First-principles data

Calculations on Rb₂KPdCl₄F₂ (C2/m, monoclinic) with GGA-PBEsol (remark: doubtful: the cell and its end members may not have kept one structure) yield a mixing energy relative to Rb₂KPdF₆ and Rb₂KPdCl₆ in the I4/m structure of -7.828 meV/atom.
With HSE, we obtain for Rb₂KPdCl₂F₄ (I4/m, tetragonal) (remark: doubtful: the cell and its end members may not have kept one structure) a mixing energy relative to Rb₂KPdF₆ and Rb₂KPdCl₆ in the I4/m structure of 17.73 meV/atom.